Calculations on rhombohedral K<sub>3</sub>TlPb<sub>4</sub>O<sub>6</sub> (space group R3) with r²SCAN yield a formation energy of -1.3 eV per atom.

With anisotropic Eliashberg theory in PBEsol, we obtain for hexagonal YbSi<sub>2</sub> (ytterbium disilicide) (space group P6/mmm) a superconducting temperature by anisotropic Eliashberg theory of 0.0 K.

Calculations on CsBiGe2O6 (space group Pm) with r²SCAN yield an electronic permittivity of 3.37, a lowest optical vibration at Γ of 29 cm⁻¹ and a highest vibration at Γ, with the longitudinal shift of 901 cm⁻¹.

In the lab, CuSbS2 (Pnma) shows a formation enthalpy of -119 kJ/mol, or -0.308 eV/atom (298 K, EMF). Calculations on chalcostibite copper antimony disulfide with r²SCAN+D4 yield a formation energy of -0.3 eV per atom.